Computed values

rubidium potassium uranium selenide (Rb$_2$KUSe$_4$) (P2/m)
functional: r2SCAN+rVV10
hole mass along the b-axis: 1.1 m_0
hole effective mass at 3° from the c axis: 1.3 m_0
m$_h$ at 3° to the (100) plane normal: 1.8 m_0

strontium monosilicide (Cmcm)
functional: DFT (r2SCAN)
electronic density of states at the Fermi level N(E$_F$): 0.42 per eV per atom